Formula; Symmetry; Method; Remark; net magnetization [μB per atom]
ZrTiPd2; Pmmn; r2SCAN; -; 0.0
AuPo; C2/m; r2SCAN+rVV10; -; 0.0
Ce2SnS5; Pbam; r2SCAN; the magnetic order is undecided; 0.2
ScGaN2; Pmc2_1; HSE06; -; 0.0
ThTeF2; Pmma; r2SCAN+D4; -; 0.0
NiPdBi2; P-3m1; r2SCAN; -; 0.0
NaLi2Au; Fm-3m; r2SCAN; -; 0.0
Rh2PbGe; Pmmn; r2SCAN; -; 0.0
La2NCl3; Ibam; r2SCAN; -; 0.0
Rb4SiO4; P42/nmc; r2SCAN; -; 0.0
LaAlGe (lanthanum aluminum germanide); I4_1md; PBE; -; 0.0
LaRu2P2; I4/mmm; r2SCAN; -; 0.0